Calculated properties

Calculations on CdZnS₂ (P4̄m2, no. 115) with HSE06@PBE yield a theoretical bandgap energy of 2.52 eV.